We ran DFT-r2SCAN on a Ga atom (bonded to 5 O; 3.64 Å from the defect) at interstitial H (charge +1; as a hydroxyl; nearest metals Ga at 2.3 Å, Ga at 2.5 Å, In at 3.2 Å, Ga at 3.4 Å and In at 3.5 Å) in amorphous InGaZnO4 generated with a cooling rate of 270 K/ps (remark: not checked against measurements; a learned potential made the glass; includes a lasting rearrangement of the glass; without the cell's charged background, about 0.2 eV higher per unit of positive charge; with the core hole its sign may differ) and found that its initial-state chemical shift of the Ga 1s binding energy from its mean in the defect-free film is 0.48 eV and its initial-state contribution to the Ga 1s binding energy shift, referenced to the same atom with no defect present is -0.10 eV.